Simulation summary

We ran r2SCAN+rVV10//rev-vdW-DF2 on orthorhombic PtSi (Pnma) and found that its ΔfH at T = 298 K within the harmonic approximation is -0.686 eV/atom.